First-principles data

## trigonal GaAl2BAs4 in #156
DFT (PBEsol) results
remark: without LO-TO splitting
highest zone-center phonon: 607 cm-1

## monoclinic Ag2Al2STeSe2 in #5, (001)-plane biaxial strain: -0.5%
DFT (r2SCAN) results
lattice constant a: 12.34 Å
lattice constant b: 5.977 Å
lattice constant c: 6.092 Å
density: 4.874 g/cm³
mean distance to the nearest neighbour: 2.413 Å
shortest distance from Ag to its first shell of neighbours: 2.545 Å